Simulation summary

crystal  symmetry  case  functional  remark  highest phonon wavenumber at q = 0 (without LO–TO splitting) [1/cm]
WC-type NbN  -  -3.6% biaxial strain in the (10-10) plane  DFT-PBE  without LO-TO splitting  599
Mo2Ta2O11  #166  at 8 GPa  MACE-MPA-0+D3(BJ) (machine-learned potential)  without LO-TO splitting  1059
TiTaN2  #123  +1.6% biaxial strain in the (001) plane  revPBE  without LO-TO splitting  518
1T-TaSe2  -  -2.25% biaxial strain in the (0001) plane  rev-vdW-DF2  without LO-TO splitting  268